When Pu2Al3Ge (R-3m, no. 166) is calculated with DFT-r2SCAN, the heat of formation is -0.5 eV atom⁻¹.